DFT results

Q: What does MACE-MPA-0 (machine-learned potential) give for HfNb4N5 (I4/mmm)?
A: The bulk elastic modulus is 313 GPa.

Task: estimate the DFT (r2SCAN) result for ordered Sn0.5Si0.5C (#186).
Answer: min. optical phonon freq. at Γ (imag. as negative) 86.92 cm⁻¹

Task: estimate the PET-MAD-S 1.6 (machine-learned potential) result for ordered Sc0.5In0.5N (#123) (-0.5% uniaxial strain parallel to [100]).
Answer: energy relative to the unstrained structure 0.320 meV/atom and longitudinal stress in uniaxial tension (+) or compression (−) -1.721 GPa

Q: What does SevenNet-0 (machine-learned potential) give for HfNbO4 (#14)?
A: The Hill shear modulus is 61.51 GPa, the VRH-averaged elastic modulus E is 167.7 GPa, the Hill-averaged Poisson ratio is 0.363, the polycrystalline longitudinal sound velocity is 6.216 km s⁻¹, the isotropic aggregate V_S is 2.885 km s⁻¹ and the Debye temperature from elastic constants is 416.1 K.

Q: What does RPBE give for cubic perovskite TlNiF3 (#221)?
A: The largest local magnetic moment (spin contribution) is 1.621 Bohr magnetons.

Q: What does DFT (r2SCAN) give for ordered Ga0.5Al1.5O3 (#148)?
A: The Hill shear modulus is 127.6 GPa, the VRH-averaged elastic modulus E is 317.3 GPa, the elastic constant C11 is 461.0 GPa, the elastic constant C12 is 146.2 GPa and the elastic constant C13 is 79.80 GPa.

Task: estimate the DFT-PBEsol result for Cr4AlS8 (#216) (lattice fixed to that of Mo4AlS8).
Answer: net magnetization 0.57 μB per atom

Task: estimate the DFT-PBEsol result for Pb2HfO4 (#139) (under 4 GPa pressure).
Answer: average volume per atom 15.0 Å3/atom

Task: estimate the hybrid DFT (HSE06) result for Li3PSeS3 (#39).
Answer: computed band gap 3.48 eV

Task: estimate the PET-OMat-S (machine-learned potential) result for MnPtCu (#156) (remark: not the ground state).
Answer: min. optical phonon freq. at Γ (imag. as negative) 73.82 cm⁻¹

Task: estimate the TPSS result for InAs (indium(III) arsenide) (#12).
Answer: DOS within ~0.2 eV of E_F 0.538 states/eV per atom and average v_F 10.18 10⁵ m/s

Q: What does SevenNet-l3i5 (machine-learned potential) give for ScAlO3 (scandium aluminate) (#140)?
A: The min. optical phonon freq. at Γ (imag. as negative) is -293.7 cm⁻¹.